With r²SCAN, we obtain for Si at the fcc Cu Σ27(115)[1-10] symmetric tilt grain boundary (solute at the most compressed Cu site of the GB, 1 atom per 1.00 nm²) (remark: this method missed its lab check) an energy of the segregated solute minus that of the solute on a substitutional site in bulk Cu of -0.08 eV.